Calculated properties

At the DFT-r2SCAN level, an O atom (neighbours Ga at 1.87 Å (which has 4 O), In at 2.16 Å (5 O), In at 2.21 Å (5 O), In at 2.36 Å (5 O); 2.32 Å from the defect) at interstitial H (charge -1; as H on metal; nearest metals In at 2.1 Å, In at 2.1 Å, Zn at 2.7 Å, Ga at 2.7 Å and In at 2.7 Å) in amorphous InGaZnO4 (remark: not checked against measurements; a learned potential made the glass; usually not the lowest form at this charge; without the cell's charged background, about 0.2 eV higher per unit of positive charge; with the core hole its sign may differ) shows a ΔE$_{B}$(O 1s, initial state) with respect to the pristine-film O average of 0.05 eV and a ΔE$_{B}$(O 1s, initial state) with respect to the same site in the defect-free cell of -0.63 eV. At the RPBE//rev-vdW-DF2 level, the reaction HN(CH3)2* → N(CH3)2* + H* on Ir(111) (remark: not checked against measurements) shows a reaction energy E$_{rxn}$, non-interacting separate adsorbates of 0.54 eV. According to DFT-PBEsol, rutile TiO2 with 2 Y for Ti and 1 W for Ti in 8 formula units (lowest arrangement found, stress-free, space group Imm2, the ideal rutile cell's axes a ≤ b) (remark: the same calculation in PBEsol on the r2SCAN+rVV10 structure missed its lab check) has an ε$_{∞}$,aa of 5.37, an electronic dielectric constant ε$_{∞}$ along b of 5.37 and a high-frequency dielectric constant along c of 5.97. At the transition-state theory on r²SCAN+rVV10 level, MoOCl4 adsorbed on pristine NiSi(010) in the Pnma setting, where b is the smallest lattice parameter (in-plane cell area 1.13 nm²) (remark: not checked against measurements; the slab has a lower form) shows an activation energy for molecular desorption from the Arrhenius equation at 250 °C of 4.54 eV, a log10 of the pre-exponential for desorption of the adsorbed molecule without reaction, in s⁻¹, at 250 °C of 17.8, a log10 of the rate coefficient for molecular desorption in s⁻¹ at 150 °C of -36.2, a log10 of the rate coefficient for molecular desorption in s⁻¹ at 250 °C of -25.9, a log10 of the rate coefficient for molecular desorption in s⁻¹ at 350 °C of -18.9 and a log10 of the rate coefficient for molecular desorption in s⁻¹ at 450 °C of -13.9. According to rev-vdW-DF2//r²SCAN+rVV10, the ligand transfer F* + CCl4 → Cl* + CFCl3, which hands Cl to a top Zn atom (originally bonded to 4 F and 1 O) on fluorinated (10-10)-oriented wurtzite ZnO, fluorine areal density 11.9×10¹⁴ cm⁻² (1.34 nm² slab cell) (remark: r2SCAN+rVV10 missed its lab check on barriers; a higher saddle may lie on the way; the surface is metastable, as it has a lower form) has an intrinsic activation energy (relative to the adsorbed reactant) of 0.58 eV, a transition-state energy relative to the separated reactants of 0.23 eV and a reverse barrier from an intermediate of 0.52 eV. At the rev-vdW-DF2 level, the reaction Rh(cod)(Cp)* + O* → Rh(cyclo[CCHCHCHCH])(cod)* + OH* on Rh(111) precovered with 5.1 O per nm² (1.57 nm² cell, cod: 1,5-cyclooctadiene) (remark: this method missed its lab check on clean surfaces' barriers; the barrier may be too high, as the path starts above the reactants' lowest state; a lower path, on which other bonds change too, may exist; the clean surface's cell may differ in width) shows a ΔE$_{a}$,app (covered − clean), with gas-phase reference states of 0.73 eV. According to optB86b-vdW, a bilayer of α-In2Se3-type Ga2S3 (fourfold side down) in AbBcA BcCaB stacking (stacking order: bottom → top, anions: uppercase) (remark: not checked against measurements) has a vacuum-aligned VBM (upper-side vacuum) of -6.926 eV and a CB edge position vs. top vacuum level of -6.552 eV. According to BEEF-vdW on rescaled rev-vdW-DF2 geometries, a layer of atomic O on the Al-terminated Al3Ti(110) surface (θ_O = 10.0 atoms/nm²) (remark: the same calculation in rev-vdW-DF2 missed its lab check on pure metals; the layer reconstructs the surface, and other reconstructions may be lower; metastable, as a structure with one of the layer's atoms under the surface lies lower) has a mean adsorption energy per O atom (O taken from gaseous H2O minus H2, negative if exothermic) of -1.79 eV. According to rev-vdW-DF2, H-precovered Ru(0001) (7.9 H per nm²) with adsorbed H$_{2}$ (slab cell with a surface area of 1.02 nm²) has a sum of net atomic Bader charges over the adsorbate of -0.03 e, a change in work function due to adsorption of -0.19 eV and a highest harmonic vibrational frequency of the adsorbate of 2466 cm^-1. At the PBE0-D3(BJ)//ωB97X-D3(BJ) level, the reaction SiH$_{2}$(PH$_{3}$)(g) + e⁻ → SiH$_{2}$⁺(g) + PH$_{3}$(g) + 2e⁻ (remark: not checked against measurements) shows a thermodynamic threshold (T = 0 K) of 10.15 eV. At the ωB97X-D3(BJ) level, the reactant complex of the gas-phase ligand exchange Cu(acac)2 + BH3 → CuH(acac) + BH2OC(CH3)(CHC(CH3)(O)) (doublet; acac: acetylacetonate) shows a S − S(separated reactants) at 298 K and 1 bar of -148.6 J/(mol K), an internuclear distance R(C–B) of the additional bond between the two reactant fragments of 1.75 angstrom, a Mayer bond order of the extra carbon–boron bond connecting the two reactant fragments of 0.66, a total Hirshfeld charge of the reactant 1 fragment of 0.40 e and an excess of spin-up over spin-down electrons on the first reactant's atoms of 1.00. At the HSE06 (partly with r²SCAN force constants) + T-matrix and Boltzmann transport level, Hf$_\text{C}$ in 3C-carborundum in F-43m (neutral, off-site Hf, vacancy–interstitial-like, defect concentration 1×10²⁰ cm⁻³) (remark: the same calculation in r2SCAN missed its lab check; from a small supercell, whose images affect the defect strongly) shows an average phonon-defect scattering rate at 2 THz of 6.8 ns⁻¹, an average phonon-defect scattering rate at 3 THz of 550 ns⁻¹, an average phonon-defect scattering rate at 4 THz of 190 ns⁻¹, an average phonon-defect scattering rate at 6 THz of 120 ns⁻¹, an average phonon-defect scattering rate at 8 THz of 250 ns⁻¹ and an average phonon-defect scattering rate at 12 THz of 190 ns⁻¹.